Computed values

With DD-RSH-CAM, we obtain for antimony substituting for gallium (SbGa) in gallium aluminum phosphide GaAl3P4 (P-43m) (atomically ordered alloy) a shortest Sb–P bond length, q = -1 of 2.58 Å and a Sb displacement from the ideal lattice site, charge state -1 of 0.71 Å.